Computed values

## CeGe₂Mn₂ (space group No. 139)
DFT (PBEsol) results
remark: doubtful
DOS near E_F (about ±0.2 eV): 0.977 states/eV per atom
electron spin polarization in an energy window around E_F: 3.76 %

## Fe₄Ni(1 1 0) surface (space group No. 87), 4.4 Å thick film
DFT (PBEsol) results
DOS near E_F (about ±0.2 eV): 1.249 states/eV per atom
electron spin polarization in an energy window around E_F: -69.66 %
maximum site-projected spin moment: 2.865 μB

## Ag₂LaMg(1 1 0) surface (space group No. 225), 7.6 Å thick film
revPBE results
DOS near E_F (about ±0.2 eV): 0.696 states/eV per atom

## Hg₂Mg(1 0 0) surface (space group No. 139), 9.5 Å thick film
DFT (PBEsol) results
remark: doubtful
DOS near E_F (about ±0.2 eV): 0.313 states/eV per atom